First-principles data

When an O atom (bonded to 1 Ga and 3 Zn; to 1 Ga and 2 Zn without the defect; 3.78 Å from the defect) at interstitial H (charge -1; as a hydroxyl; nearest metals Zn at 2.5 Å, In at 2.9 Å, Ga at 3.3 Å, Ga at 3.4 Å and Zn at 3.6 Å) in amorphous InGaZnO4 of low density (4.75 g/cm³) is calculated with LAK on r2SCAN geometries (remark: such values missed their lab check; a learned potential made the glass; it may ionize in a larger cell; metals trap two of the electrons, and in HSE06 such forms are almost never as stable as charge +1), the ¹⁷O NMR quadrupolar coupling parameter C_Q is -3.02 MHz. We ran HSE06-D3(BJ)//r2SCAN+rVV10 on the reaction O-[C4H12NSi]* + WF6 → O-WF5* + [C4H12NSi]F at a full inhibitor layer of bis(dimethylamino)dimethylsilane (bound by SiMe2(NMe2)2 + H* → SiC4H12N* + C2H7N; 2.1 per nm²) on a-SiO2 with a surface OH coverage of 4.1 per nm² (A = 1.45 nm² per cell) (remark: not checked against measurements; one patch of a glass that a learned potential made; the slab has a lower form) and found that its energy of the transition state with respect to the separated reactants is 1.38 eV, its reaction barrier from the adsorbed state is 1.84 eV, its reaction energy with the products still adsorbed, referenced to the separated reactants is -0.16 eV and its E(separated products) − E(separated reactants) is -0.36 eV.